Simulation summary

When an Se/Se-interfaced GaSe-type Ga2SeTe bilayer, atomic planes Te-Ga-Ga-Se-Se-Ga-Ga-Te from the bottom, sliding AbbA BccB to AbbA CaaC (sites lettered from the bottom, anions in capitals) is calculated with r2SCAN+rVV10 (remark: not checked against measurements), the sliding barrier per area ΔE/A is 1.341 meV Å⁻², the 2D elastic tensor component C11 of one layer is 72.2 N/m and the 2D elastic tensor component C12 of one layer is 17.4 N/m.